LDA gives indium substituting for calcium in infinite-layer CaCuO$_2$ (1 in 8) a density of electronic states g(E) within roughly 0.4 eV on either side of the Fermi level of 0.168 states/eV per atom.
PBEsol gives niobium substituting for tantalum (site 1 of 2) in AlB$_8$Ta$_3$ in P6/mmm, no. 191 (1 in 12) a density of electronic states g(E) within roughly 0.4 eV on either side of the Fermi level of 0.245 states/eV per atom.
HISS predicts that a neutral silver vacancy (site 2 of 4) in Ag$_5$Cu$_3$ in Cm, no. 8 (32-atom cell) has a density of electronic states g(E) within roughly 0.4 eV on either side of the Fermi level of 0.220 states/eV per atom.
r²SCAN+D3(BJ)-ATM+SOC gives a neutral platinum vacancy in Cu$_6$PtZn in P4/mmm, no. 123 (32-atom cell) a density of electronic states g(E) within roughly 0.4 eV on either side of the Fermi level of 0.312 states/eV per atom.
r²SCAN+D3(BJ)-ATM predicts that a neutral fluorine vacancy in F$_6$OsRb$_2$ in Fm$\bar{3}$m, no. 225 (36-atom cell) (remark: doubtful: the cells may differ in a second way, such as a distortion that only some of them made, so their differences needn't come from the stated change) has a density of electronic states g(E) within roughly 0.4 eV on either side of the Fermi level of 0.289 states/eV per atom.
r2SCAN predicts that a neutral germanium-on-indium antisite (5-fold site) in GeIn$_3$O$_6$ in Cmc2$_1$, no. 36 (40-atom cell) has a density of electronic states g(E) within roughly 0.4 eV on either side of the Fermi level of 0.082 states/eV per atom.
r2SCAN gives GeSi5C5Sn in Pm a density of electronic states g(E) within roughly 0.4 eV on either side of the Fermi level of 0.072 states/eV per atom.
HSE06 gives hafnium substituting for scandium in NbPt$_9$Sc$_2$ in P4/mmm, no. 123 (1 in 4) a density of electronic states g(E) within roughly 0.4 eV on either side of the Fermi level of 0.211 states/eV per atom.
r2SCAN gives a neutral rhodium-on-sulfur antisite in PdRh$_2$S$_4$ in I4$_1$/amd, no. 141 (28-atom cell) a density of electronic states g(E) within roughly 0.4 eV on either side of the Fermi level of 0.706 states/eV per atom.
revTPSS predicts that Re4CrSi3 in I4/mcm has a density of electronic states g(E) within roughly 0.4 eV on either side of the Fermi level of 0.790 states/eV per atom.
r²SCAN+SOC gives a neutral silver-on-titanium antisite in AgAlRuTi in I$\bar{4}$m2, no. 119 (36-atom cell) a density of electronic states g(E) within roughly 0.4 eV on either side of the Fermi level of 0.461 states/eV per atom.
r2SCAN predicts that gold substituting for nickel in AgCu$_2$Ni in P4/mmm, no. 123 (1 in 8) has a density of electronic states g(E) within roughly 0.4 eV on either side of the Fermi level of 0.582 states/eV per atom.